First-principles data

crystal	space group	case	functional	remark	result
theta-aluminum oxide	-	hafnium-vacancy pair (Hf<sub>Al</sub>–V<sub>O</sub>)	HSE06 hybrid DFT	-	binding energy E<sub>b</sub> for Fermi level in the middle of the gap (> 0 is attractive) -0.04 eV; binding energy E<sub>b</sub> for Fermi level at the conduction band minimum (> 0 is attractive) 1.26 eV; binding energy E<sub>b</sub> for neutral pair from neutral constituents (> 0 is attractive) 1.15 eV
monoclinic zirconium dioxide	No. 14	chlorine-strontium pair (Cl<sub>O</sub>–Sr<sub>Zr</sub>)	r2SCAN meta-GGA	-	binding energy E<sub>b</sub> for (Cl<sub>O</sub>–Sr<sub>Zr</sub>) (q = -1) formed from Cl<sub>O</sub> (q = +1) + Sr<sub>Zr</sub> (q = -2) (> 0 is attractive) 1.02 eV; binding energy E<sub>b</sub> for (Cl<sub>O</sub>–Sr<sub>Zr</sub>) (q = -2) formed from Cl<sub>O</sub> (q = 0) + Sr<sub>Zr</sub> (q = -2) (> 0 is attractive) 0.83 eV
quartz-type germania	-	yttrium-yttrium pair (Y<sub>Ge</sub>–Y<sub>Ge</sub>)	HSE06 hybrid DFT	Y_Ge–Y_Ge(-2) is lower with its parts further apart; Y_Ge–Y_Ge(-2) may not be converged; Y_Ge can rearrange into a lower defect	binding energy E<sub>b</sub> for (Y<sub>Ge</sub>–Y<sub>Ge</sub>) (q = -2) formed from Y<sub>Ge</sub> (q = -1) + Y<sub>Ge</sub> (q = -1) (> 0 is attractive) -0.30 eV
monoclinic hafnia	No. 14	barium-carbon pair (Ba<sub>Hf</sub>–C<sub>O</sub>)	PBE0	the host may rearrange around Ba_Hf–C_O(+6); Ba_Hf–C_O(+6) may not be converged; the host may rearrange around Ba_Hf(0); the host may rearrange around C_O(+6); C_O(+6) may not be converged	binding energy E<sub>b</sub> for (Ba<sub>Hf</sub>–C<sub>O</sub>) (q = +6) formed from Ba<sub>Hf</sub> (q = 0) + C<sub>O</sub> (q = +6) (> 0 is attractive) 1.91 eV
hexagonal boron nitride	-	carbon-vacancy pair (C<sub>N</sub>–V<sub>N</sub>)	PBE0	-	binding energy E<sub>b</sub> for (C<sub>N</sub>–V<sub>N</sub>) (q = -2) formed from C<sub>N</sub> (q = -1) + V<sub>N</sub> (q = -1) (> 0 is attractive) -0.52 eV
rhombohedral perovskite LAO	-	calcium-nitrogen pair (Ca<sub>La</sub>–N<sub>O</sub>)	HSE06 hybrid DFT	-	binding energy E<sub>b</sub> for Fermi level in the middle of the gap (> 0 is attractive) -0.21 eV; binding energy E<sub>b</sub> for Fermi level at the conduction band minimum (> 0 is attractive) -0.21 eV
molybdenite (molybdenum disulphide)	No. 194	phosphorus-rhenium pair (P<sub>S</sub>–Re<sub>Mo</sub>)	HSE06 hybrid DFT	the donor level of Re_Mo is probably too deep	binding energy E<sub>b</sub> for Fermi level at the conduction band minimum (> 0 is attractive) 0.35 eV
4H-silicon carbide	-	aluminum-boron pair (Al<sub>Si</sub>–B<sub>C</sub>)	HSE06 hybrid DFT	-	binding energy E<sub>b</sub> for (Al<sub>Si</sub>–B<sub>C</sub>) (q = +4) formed from Al<sub>Si</sub> (q = 0) + B<sub>C</sub> (q = +1) + 3 h⁺ (> 0 is attractive) 1.29 eV; binding energy E<sub>b</sub> for (Al<sub>Si</sub>–B<sub>C</sub>) (q = 0) formed from Al<sub>Si</sub> (q = 0) + B<sub>C</sub> (q = 0) (> 0 is attractive) 1.06 eV; binding energy E<sub>b</sub> for (Al<sub>Si</sub>–B<sub>C</sub>) (q = -1) formed from Al<sub>Si</sub> (q = -1) + B<sub>C</sub> (q = 0) (> 0 is attractive) 0.29 eV; binding energy E<sub>b</sub> for (Al<sub>Si</sub>–B<sub>C</sub>) (q = -2) formed from Al<sub>Si</sub> (q = -1) + B<sub>C</sub> (q = -1) (> 0 is attractive) -1.02 eV
alpha-quartz silica	No. 154	aluminum-carbon pair (Al<sub>Si</sub>–C<sub>O</sub>)	HSE06 hybrid DFT	Al_Si–C_O(-1) is lower with its parts further apart	binding energy E<sub>b</sub> for (Al<sub>Si</sub>–C<sub>O</sub>) (q = -1) formed from Al<sub>Si</sub> (q = -1) + C<sub>O</sub> (q = 0) (> 0 is attractive) -0.42 eV
cubic diamond (carbon)	-	phosphorus-phosphorus pair (P<sub>C</sub>–P<sub>C</sub>)	HSE06 hybrid DFT	-	binding energy E<sub>b</sub> for (P<sub>C</sub>–P<sub>C</sub>) (q = +2) formed from P<sub>C</sub> (q = +1) + P<sub>C</sub> (q = +1) (> 0 is attractive) -2.71 eV
β-gallium(III) oxide	No. 12	tin-vacancy pair (Sn<sub>Ga</sub>–V<sub>O</sub>)	r2SCAN meta-GGA	Sn_Ga–v_O(+3) is lower with its parts further apart	binding energy E<sub>b</sub> for (Sn<sub>Ga</sub>–V<sub>O</sub>) (q = +3) formed from Sn<sub>Ga</sub> (q = +1) + V<sub>O</sub> (q = +2) (> 0 is attractive) -1.19 eV
zirconium silicate (ZrSiO<sub>4</sub>)	No. 141	fluorine-fluorine pair (F<sub>O</sub>–F<sub>O</sub>)	HSE06 hybrid DFT	the host may rearrange around F_O–F_O(-1); the host may rearrange around F_O(-1)	binding energy E<sub>b</sub> for (F<sub>O</sub>–F<sub>O</sub>) (q = -1) formed from F<sub>O</sub> (q = -1) + F<sub>O</sub> (q = 0) (> 0 is attractive) 0.71 eV
silicon (Si)	-	fluorine-hydrogen pair (F<sub>i</sub>–H<sub>i</sub>)	HSE06 hybrid DFT	-	binding energy E<sub>b</sub> for Fermi level at the valence band maximum (> 0 is attractive) 0.22 eV; binding energy E<sub>b</sub> for Fermi level in the middle of the gap (> 0 is attractive) 1.37 eV; binding energy E<sub>b</sub> for Fermi level at the conduction band minimum (> 0 is attractive) 1.14 eV; binding energy E<sub>b</sub> for neutral pair from neutral constituents (> 0 is attractive) 2.31 eV